Calculated properties

1. Pd3Sb in Pm-3m: PET-OMat-S (machine-learned potential) isotropic shear modulus μ (Hill approximation) 34.00 GPa, aggregate Young's modulus Y (VRH) 94.48 GPa, elastic constant C$_{11}$ 176.4 GPa, elastic constant C$_{12}$ 125.5 GPa, elastic constant C$_{44}$ 41.27 GPa, Poisson's ratio (Voigt–Reuss–Hill average) 0.390